First-principles data

When NbV2Si in P42/mmc is calculated with r²SCAN, the compression modulus is 198 GPa.
We ran r²SCAN on SrGeIrO6 in P312 and found that its compression modulus is 112 GPa.
When Ti6Mn9Ga2Si in P-3m1 is calculated with r²SCAN, the compression modulus is 86 GPa.
We ran r²SCAN on MnCo2Al8 in Cmmm and found that its compression modulus is 94 GPa.
We ran r²SCAN on Fe2GeO5 in I41/amd and found that its compression modulus is 177 GPa.
We ran r2SCAN+U on LiMnRhO4 in P3121 and found that its compression modulus is 135 GPa.
We ran r²SCAN on Co4Ni7PdH in P4/mmm and found that its compression modulus is 215 GPa.
We ran r²SCAN on LiMn2Al in Fm-3m and found that its compression modulus is 65 GPa.
When Li2Mg9Ni4HfO16 in I4/mmm is calculated with r²SCAN, the compression modulus is 166 GPa.
When CeBi3Ir4O14 in R-3m is calculated with r²SCAN, the compression modulus is 208 GPa.
We ran r²SCAN on Mo3CrRh11Pt in Pmm2 and found that its compression modulus is 278 GPa.
When Ti3BO in Cmcm is calculated with PBEsol, the compression modulus is 211 GPa.
We ran r²SCAN on Ta2Mn3Fe in P63/mmc and found that its compression modulus is 167 GPa.
We ran r²SCAN on Y5FeNi in Cc and found that its compression modulus is 50 GPa.
When Zr2Ti2VMn5Ni2 in Cm is calculated with r²SCAN, the compression modulus is 97 GPa.
We ran r2SCAN+rVV10 on SbAsTe2Se in C2/m and found that its compression modulus is 27 GPa.